DFT results

Within PBEsol, Pd4ZnCuAl2 [Cmmm] is found to have a formation energy from the elements of -0.69 eV/atom. Sn2Pb3Se6 [C2] was studied in r2SCAN+SOC, where its formation energy from the elements equals -0.46 eV/atom. Within PBEsol, Au3Mn2 [I4/mmm] (remark: not the ground state) is found to have a total magnetic moment per atom of 1.61 μ_B/atom. Within SCAN+rVV10, W2B [I4/mcm] (+4.5% uniaxial strain along [100], other dimensions held) is found to have a density of states within about 0.2 eV of the Fermi energy of 0.536 states/eV per atom, an energy difference ΔE with respect to the unstrained lattice of 38.76 meV atom⁻¹ and a uniaxial stress (+ tensile, − compressive) of 21.84 GPa. Within BEEF-vdW, Zr2MoPd [P4/mmm] (remark: without LO-TO splitting) is found to have a highest-frequency Γ mode without LO–TO splitting of 221 cm⁻¹. Pb4SnSTe4 [R-3m] (-1% biaxial strain parallel to (10-10)) was studied in HSE06, where its atomic volume equals 32.0 Å3/atom. MoRu [P4/nmm] was studied in LDA, where its density of states within about 0.2 eV of the Fermi energy equals 1.097 states/eV per atom and its avg. Fermi velocity vF equals 3.375 10⁵ m/s. CuNi4AlP [P4/mmm] was studied in SevenNet-0 (machine-learned potential) (remark: without LO-TO splitting), where its highest-frequency Γ mode without LO–TO splitting equals 310 cm⁻¹.